Calculated properties

compound; space group; method; result
Sc3AsSeS; Imm2; HSE12s; calculated bandgap 0.0 eV
Ti2Br5Cl; Amm2; DFT-LDA; volume 25 Å³ per atom